First-principles data

Calculations on Al2PAs [Pmn2_1] (+2.4% uniaxial strain along [010], other dimensions held) with OFR2 yield an electron band mass of 0.33 m_0.